{"compound": "V2N", "space_group": "P-31m", "system": "Fe on V's site", "method": "PBEsol on r2SCAN geometries", "magnetic moment on the Fe atom [μ_B]": 1.59}
{"compound": "Ti5Si3", "space_group": "P6_3/mcm", "system": "iron-for-titanium substitution, most favorable crystallographically distinct site", "method": "PBEsol on r2SCAN geometries", "magnetic moment on the Fe atom [μ_B]": 0.4}
{"compound": "TaSi2", "space_group": "P6_222", "system": "iron-for-tantalum substitution", "method": "RPBE on r2SCAN geometries", "magnetic moment on the Fe atom [μ_B]": 1.12}
{"compound": "WC", "space_group": "P-6m2", "system": "iron-for-tungsten substitution", "method": "PBEsol on r2SCAN geometries", "magnetic moment on the Fe atom [μ_B]": 0}
{"compound": "TiC", "space_group": "Fm-3m", "system": "Fe on C's site", "method": "optB86b-vdW on r2SCAN geometries", "magnetic moment on the Fe atom [μ_B]": 0}